Computed values

* Pd3S (Cmcm): v2-sregTM density of states within about 0.2 eV of the Fermi level 0.383 states/eV per atom
* Sb₄SSeTe₄, nanosheet, -2% uniaxial strain along a shortest lattice vector: HSE06@PBE (remark: doubtful) electron affinity 3.86 eV
* rhombohedral CoAlF₆ (R3̄, No. 148): PET-OMat-S (machine-learned potential) volume 11.9 Å³/atom
* full-Heusler Co<sub>2</sub>FeGe: r2SCAN meta-GGA lattice constant a 5.702 Å, density 8.825 g/cm³, mean distance to the nearest neighbour 2.469 Å, shortest distance from Fe to its first shell of neighbours 2.469 Å, longest distance from Fe to its first shell of neighbours 2.469 Å; vs experiment: a = 5.743 Å
* Hf<sub>2</sub>AgCu<sub>3</sub>S<sub>4</sub>Se<sub>2</sub> (P1): r2SCAN meta-GGA density 6.012 g/cm³, mean distance to the nearest neighbour 2.356 Å, lattice constant a 6.624 Å, lattice constant b 6.656 Å, lattice constant c 6.683 Å, mean distance from the Hf site to its 4 nearest neighbours 2.465 Å
* NiLiNaRbO<sub>2</sub> (I-4m2): DFT (PBEsol) net magnetic moment 0.17 μB/atom
* CdIn<sub>2</sub>S<sub>4</sub> (cadmium indium sulfide) (R-3m), in the unit cell of CdBi<sub>2</sub>S<sub>4</sub>: vdW-DF-C09 mean electron effective mass 0.36 m_e; vs experiment: unstrained CdIn2S4 (Fd-3m): electron mass 0.18 m_e
* ordered In<sub>0.5</sub>Al<sub>0.5</sub>S (I-42d): DFT (PBEsol) formation energy -0.73 eV/atom